DFT results

MACE-MPA-0 (machine-learned potential) predicts that WMoIrAg [Pmm2] (remark: without LO-TO splitting) has a highest phonon wavenumber at q = 0 (without LO–TO splitting) of 187 cm-1.
MACE-MPA-0 (machine-learned potential) predicts that LaAuO [R-3m] (remark: without LO-TO splitting) has a highest phonon wavenumber at q = 0 (without LO–TO splitting) of 338 cm-1.
PBEsol predicts that Cd5SSe4 [I-4] (remark: without LO-TO splitting) has a highest phonon wavenumber at q = 0 (without LO–TO splitting) of 265 cm-1.
PBEsol predicts that MnCr2WO8 [Cmmm] (remark: not the ground state; without LO-TO splitting) has a highest phonon wavenumber at q = 0 (without LO–TO splitting) of 781 cm-1.